| Compound | Space group | Theory | Result |
|---|---|---|---|
| Ca₅AsS₄ | I4/m | r²SCAN+rVV10 | current spin polarization (I_maj − I_min)/(I_maj + I_min) -95 %; rms group velocity of electrons at the Fermi energy 1.95 10⁵ m/s; minimum directional plasma frequency 0.92 eV; resistivity–mean free path product 57.6 10⁻¹⁶ Ω m²; ρ0λ along the optimal transport axis 28.1 10⁻¹⁶ Ω m²; product of bulk resistivity and mean free path along the least favourable axis 121.4 10⁻¹⁶ Ω m² |
| Zr₆NbN₈ | Fm3̄m | anisotropic Eliashberg theory in r²SCAN | Tc (anisotropic Eliashberg, r2SCAN) 12.3 K |